HSE06 ΔSCF on r2SCAN+rVV10 geometries predicts that a C atom (bonded to 2 H, N and C) of intact adsorbed BuNH2 on dehydrated a-SiO2 surface carrying free OH groups (1.4 per nm²) alongside strained, exposed Si atoms (coverage 0.69 per nm²) (remark: not checked against measurements; one small patch, and a learned potential made the glass; the surface is metastable, as it has a lower form) has a core-level C 1s binding-energy shift (relative to C bonded to 2 H, N and C in gaseous BuNH2) of 1.29 eV.
HSE06 ΔSCF on r2SCAN+rVV10 geometries gives a C atom (in C2F3O2; bonded to 2 O and C) of reacted CF3COOH (split into C2F3O2 (on Hf) and H (on O)) on hydroxylated monoclinic HfO2(-111), with 2.3 terminal OH and 2.3 bridging OH per nm² (coverage 0.76 per nm²) (remark: not checked against measurements; other products may be lower; less sure, as electrons probably drifted into a level that the hole pulls down) a core-level C 1s binding-energy shift (relative to C bonded to 2 O and C in gaseous CF3COOH) of -1.97 eV.
r2SCAN ΔSCF on r2SCAN+rVV10 geometries predicts that a C atom (bonded to F and 2 C, and to Ru of the surface; C-F 1.38 Å, C-C 1.47 to 1.50 Å, C-surface Ru 2.15 Å) of intact adsorbed hexafluorobutadiene on adsorbate-free Ru(0001) (coverage 0.99 per nm²) (remark: not checked against measurements) has a core-level C 1s binding-energy shift (relative to C bonded to 2 C and F in gaseous C4F6, after adding the adsorbate-free surface's work function) of -3.63 eV, an initial-state part of the C 1s shift (relative to C bonded to 2 C and F in gaseous C4F6, after adding the adsorbate-free surface's work function) of -0.25 eV and a final-state (screening) part of the C 1s shift (relative to C bonded to 2 C and F in gaseous C4F6, after adding the adsorbate-free surface's work function) of -3.38 eV.
PBEsol ΔSCF on r2SCAN+rVV10 geometries gives a C atom (in C3H9Si; bonded to 3 H and Si; one of 3 alike) of the adsorbed product of the step SiMe3Cl → SiMe3* + Cl* on clean Si(100)-p(2×2) surface with asymmetric dimers (coverage 0.85 per nm²) (remark: not checked against measurements; the product may have lower forms) a core-level C 1s binding-energy shift (relative to C bonded to 3 H and Si in gaseous SiMe3Cl) of -1.20 eV.
r2SCAN ΔSCF on r2SCAN+rVV10 geometries predicts that a C atom (bonded to 2 H, C and Al; one of 3 alike) of intact adsorbed AlEt3 on hydroxylated α-Al2O3(0001) (15.3 bridging OH/nm²) (coverage 0.73 per nm²) (remark: not checked against measurements) has a core-level C 1s binding-energy shift (relative to C bonded to 2 H, C and Al in gaseous AlEt3) of -1.82 eV, an initial-state part of the C 1s shift (relative to C bonded to 2 H, C and Al in gaseous AlEt3) of -0.94 eV and a final-state (screening) part of the C 1s shift (relative to C bonded to 2 H, C and Al in gaseous AlEt3) of -0.88 eV.